Computed values

* WFe2 [P63/mmc]: PET-OMat-S (machine-learned potential) E_f -0.02 eV/atom
* rock-salt titanium(IV) carbide: DFT (PBEsol) (remark: without LO-TO splitting) ω_max(Γ) 541 cm⁻¹
* CdMnTe2 [R3m, rhombohedral], with the lattice vectors of MnHgTe2: LAK net spin moment 1.25 μ_B/atom
* L10 FeNi, -1% biaxial strain parallel to (001): DFT (PBEsol) N(E) within ~0.2 eV of EF 0.622 states/eV per atom, average electron speed at the Fermi level 4.512 10⁵ m/s, spin polarization near the Fermi level -28.36 %, maximum site-projected spin moment 2.511 μ_B, strain energy Es 2.141 meV per atom, avg. in-plane stress (+ = tension) -2.691 GPa [expt.: unstrained Fe0.5Ni0.5 (alloy, Fm-3m): ordered moment 2.54 μB (single crystal, for Fe, 300 K, disordered, neutron scattering)]